Calculated properties

PBEsol+D3(BJ) run on monoclinic CK2N2 (C2/m) finished: cell volume per atom = 16.8 Å³ per atom